Calculated properties

crystal, system, theory, remark, result
substitutional Si on a Mo site at the tetragonal MoSi2(110)/bilayer-graphene coincidence interface, "one antisite atom per 0.71 nm², matched at 4:13 surface cells, rotated by 13.9°, graphene strained by 2.1% and 1.8%", r2SCAN+rVV10, "not checked against measurements; an idealized interface, with no sites tried inside the graphene", segregation energy from a substitutional site in bulk MoSi2 (negative if bound) (most stable site) -4.10 eV
As substituted for Si at the coincidence interface of tetragonal MoSi2(110) and the Ru(0001) surface, "substituting for Si 1.2 Å from the interface plane, one solute atom per 1.24 nm², matched at 7:19 surface cells, rotated by 4.2°, Ru strained by 1.6% and 1.3%", DFT (r2SCAN), "not checked against measurements; an idealized interface, with no sites tried inside the Ru", segregation energy from a substitutional site in bulk MoSi2 (negative if bound) -0.37 eV
Mn replacing Mo at the (211) twin in C11b-structured MoSi2, one solute atom per 0.85 nm², RPBE, not checked against measurements, segregation energy from a substitutional site in bulk MoSi2 (negative if bound) (most stable site) -0.44 eV